Calculations on the etch step (*Ge)2(*GeH)SiH + H2O(g) → (*Ge)(*GeH)SiH(OH) + *GeH (H2O breaking the Si-Ge back bond) on dimerized Si$_{0.5}$Ge$_{0.5}$(100)-(2×1) with all dimer atoms singly capped by hydrogen (at the Si that starts bonded to H at 1.49, Ge at 2.38, Ge at 2.39 and Ge at 2.45 Å, whose 2.39 Å bond breaks, 1.22 nm² cell) with r2SCAN+rVV10 (remark: one random arrangement of the alloy; so low a frequency is only rough) yield a lower bound on the magnitude of the TS imaginary frequency of 183 cm⁻¹.
With r2SCAN+rVV10, we obtain for the etch step (*O)2(*S)SiF + HF(g) + HF(g) → (*O)2SiF2 + *SH + HF(g) (HF breaking the Si-S back bond, with a second HF as the proton's relay; S in place of one of the site's O neighbours) on (101)-oriented α-cristobalite SiO$_2$ with 4.9 single surface silanol groups per square nanometer (1.63 nm² cell) a lower bound on the magnitude of the TS imaginary frequency of 771 cm⁻¹.